rhombohedral LaAlO3 (R-3c), Mn on Al's site, net spin 3 μB at charge +1 and 4 μB at charge 0; HSE06 (remark: such barriers missed their lab check, and real ones can be far lower); Marcus capture barrier (electron capture at charge +1): 0.43 eV; classical capture barrier from the configuration-coordinate curves (hole capture at charge 0): 0.35 eV; Marcus capture barrier (hole capture at charge 0): 0.24 eV